Simulation summary

| Crystal | System | Functional | Remark | Oxygen-17 quadrupolar coupling C_Q [MHz] |
|---|---|---|---|---|
| amorphous InGaZnO4 (cooled at 270 K/ps) | O atom (bonded to 3 In at 2.01 to 2.08 Å), defect-free, quenched sample 2 | r2SCAN with semicore states | such values missed their lab check; a learned potential made the glass | 5.60 |
| amorphous In-Ga-Zn-O (In:Ga:Zn = 2:1:1) | O atom (bonded to 2 In and 1 Ga; 1.77 Å from the defect) at interstitial H (charge -1; as a hydroxyl; nearest metals In at 2.5 Å, Zn at 2.5 Å, In at 2.6 Å, In at 2.6 Å and Zn at 2.7 Å) | LAK on r2SCAN geometries | such values missed their lab check; a learned potential made the glass; metals trap two of the electrons, and in HSE06 such forms are almost never as stable as charge +1 | 4.03 |